Ba2B2O5 [P21/c, no. 14] / DFT (r2SCAN) / distance between the nearest boron and oxygen atoms 1.35 Å / distance between the nearest barium and oxygen atoms 2.60 Å
double perovskite Sr2NiUO6 / r²SCAN+U / distance between the nearest uranium and oxygen atoms 2.08 Å / distance between the nearest nickel and oxygen atoms 2.09 Å / distance between the nearest strontium and oxygen atoms 2.53 Å
La3Bi5O12 [I-43m, no. 217] / DFT (r2SCAN) / distance between the nearest bismuth and oxygen atoms 2.07 Å / distance between the nearest lanthanum and oxygen atoms 2.40 Å
Ruddlesden-Popper Ba2PbO4 [I4/mmm, no. 139] / DFT (r2SCAN) / distance between the nearest lead and oxygen atoms 2.16 Å / distance between the nearest barium and oxygen atoms 2.56 Å
LiLaO2 [P21/c, no. 14] / DFT (r2SCAN) / distance between the nearest lithium and oxygen atoms 1.91 Å / distance between the nearest lanthanum and oxygen atoms 2.41 Å
Nd2Sn2O7 [Fd-3m, no. 227] / DFT (r2SCAN) / distance between the nearest tin and oxygen atoms 2.07 Å / distance between the nearest neodymium and oxygen atoms 2.30 Å
YOF [Pbca] / DFT (r2SCAN) / distance between the nearest yttrium and oxygen atoms 2.24 Å / distance between the nearest yttrium and fluorine atoms 2.35 Å
ordered Zr0.5Ti0.5Se2 [P2/m, no. 10] / r²SCAN+rVV10 / distance between the nearest titanium and selenium atoms 2.58 Å / distance between the nearest zirconium and selenium atoms 2.67 Å
NaLa2RuO6 [P21/c] / DFT (r2SCAN) / distance between the nearest ruthenium and oxygen atoms 1.95 Å / distance between the nearest sodium and oxygen atoms 2.26 Å / distance between the nearest lanthanum and oxygen atoms 2.39 Å
Sr2Mn3Bi2O2 [I4/mmm] / DFT (r2SCAN) / distance between the nearest manganese and oxygen atoms 2.13 Å / distance between the nearest strontium and oxygen atoms 2.66 Å / distance between the nearest manganese and bismuth atoms 2.80 Å
AsSeS [P21, no. 4] / r²SCAN+rVV10 / distance between the nearest arsenic and sulfur atoms 2.26 Å / shortest Se–Se distance 2.33 Å
Sr2ScF7 [P21/c, no. 14] / DFT (r2SCAN) / distance between the nearest scandium and fluorine atoms 2.04 Å / distance between the nearest strontium and fluorine atoms 2.44 Å
NdS2 [P21/c] / DFT (r2SCAN) / shortest S–S distance 2.14 Å / distance between the nearest neodymium and sulfur atoms 2.85 Å
olivine NiPO4 / r²SCAN+U / distance between the nearest phosphorus and oxygen atoms 1.52 Å / distance between the nearest nickel and oxygen atoms 1.88 Å
ZnInAlO4 [Cmcm, no. 63] / DFT (r2SCAN) / distance between the nearest aluminum and oxygen atoms 1.74 Å / distance between the nearest zinc and oxygen atoms 1.91 Å / distance between the nearest indium and oxygen atoms 2.12 Å
ordered Cu3Ta0.5Nb0.5S4 [P-4m2, no. 115] / DFT (r2SCAN) / distance between the nearest niobium and sulfur atoms 2.31 Å / distance between the nearest tantalum and sulfur atoms 2.31 Å / distance between the nearest copper and sulfur atoms 2.35 Å
Li3Al(BO3)2 [P-1] / DFT (r2SCAN) / distance between the nearest boron and oxygen atoms 1.34 Å / distance between the nearest aluminum and oxygen atoms 1.73 Å / distance between the nearest lithium and oxygen atoms 1.87 Å
BiSeI [Pnma, no. 62] / r²SCAN+rVV10 / distance between the nearest bismuth and selenium atoms 2.72 Å / distance between the nearest bismuth and iodine atoms 3.23 Å
Gd3(SeO3)4F [P63mc, no. 186] / DFT (r2SCAN) / distance between the nearest selenium and oxygen atoms 1.69 Å / distance between the nearest gadolinium and fluorine atoms 2.36 Å
Ruddlesden-Popper K3Zn2F7 / DFT (r2SCAN) / distance between the nearest zinc and fluorine atoms 2.01 Å / distance between the nearest potassium and fluorine atoms 2.61 Å
Tl2Pb(SeO4)2 [R-3m, no. 166] / r²SCAN+rVV10 / distance between the nearest selenium and oxygen atoms 1.64 Å / distance between the nearest lead and oxygen atoms 2.62 Å / distance between the nearest thallium and oxygen atoms 2.67 Å
BaCaMgP2 [Cmc21] / r²SCAN+rVV10 / distance between the nearest magnesium and phosphorus atoms 2.56 Å / distance between the nearest calcium and phosphorus atoms 2.88 Å / distance between the nearest barium and phosphorus atoms 3.26 Å
LiBiO2 [Ibam] / r²SCAN+rVV10 / distance between the nearest lithium and oxygen atoms 1.96 Å / distance between the nearest bismuth and oxygen atoms 2.04 Å
AgP2O6 [Cmcm, no. 63] / DFT (r2SCAN) / distance between the nearest phosphorus and oxygen atoms 1.49 Å / distance between the nearest silver and oxygen atoms 2.12 Å